LiBaF3 in Pm-3m | DFT-r2SCAN | heat of formation: -3.8 eV/atom
BaCdS2O8 in C2, #5 | an optimally tuned hybrid (PBE-based) | tuned short-range Fock exchange fraction α: 38.9 % | Wannier function spread (tuning orbital): 3.22 Å²
NaMn3O6 in Cmcm | r2SCAN+U | V/N: 12 Å³ per atom
FeAuSe2 in Pna21 | DFT-r2SCAN | calculated energy gap: 0.7 eV
GaYF6 in R-3, #148 | DFT-PBE | heat of formation: -3.4 eV/atom
Pd3Pb2S2 in R-3m | PBEsol, harmonic | minimum PBEsol ω_opt at Γ (< 0 if imaginary): 49 cm-1 | PBEsol wavenumber of the highest mode at q = 0 with no LO-TO correction: 338 cm-1 | PBEsol-calculated frequency of the lowest-lying cell-doubling phonon (negative for an unstable mode): 34 cm-1 | PBEsol frequency of the most unstable phonon mode (negative, or 0 if no mode is unstable): 0 cm-1 | upper edge of the PBEsol phonon spectrum: 341 cm-1 | mean vibrational frequency calculated with the PBEsol functional: 143 cm-1
HfNa2I6 in I4/m, #87 | r2SCAN+rVV10 | heat of formation: -1.2 eV/atom
cobaltous oxide in P6_3/mmc, #194, element: Co | PBEsol+U+V (U and V by linear response) | largest atomic magnetic moment from PBEsol+U+V: 2.58 Bohr magnetons
Ca5I2O12 in P1, #1 | DFT-PBE | heat of formation: -1.9 eV/atom; vs observed: Ca5I2O12 (phase not stated): formation enthalpy = -915 kcal/mol
Ti2Cu3F14 in P-1, #2 | r2SCAN+U | V/N: 16 Å³ per atom
YbCsI3 in Pnma, #62 | DFT-PBE | volumetric mass density: 4.84 g cm⁻³ | formation energy with respect to competing phases: 8 meV atom⁻¹ | cohesive energy: 2.81 eV/atom
TcKO3 in Pm-3m, #221, double counting: following, kelvin: 600 | PBEsol+DMFT at 600 K | smaller of the magnetic-ion shares of the valence and conduction band edge states in DMFT, taken as 0 when no gap exists or a wide band sets it: 0.0 %
CoNaSe in Pmma, #51 | DFT-r2SCAN | largest atomic magnetic moment: 1.91 Bohr magnetons | magnetisation μ0M: 0.00 T | abs(P(EF)): 0.0 % | energy of the lowest non-ferromagnetic order relative to the ferromagnetic state: -12 meV per magnetic atom
PtSrBaH6 in C222_1, #20 | DFT-r2SCAN | heat of formation: -0.7 eV/atom
Sc2NaCsS4 in R-3m, #166 | r2SCAN+rVV10 | net magnetization: 0.0 μB/atom
Ta5Zn18 in C2/m | DFT-r2SCAN | volumetric mass density: 9.92 g cm⁻³ | formation energy with respect to competing phases: 78 meV atom⁻¹ | cohesive energy: 2.91 eV/atom | electronic DOS g(EF): 0.37 per eV per atom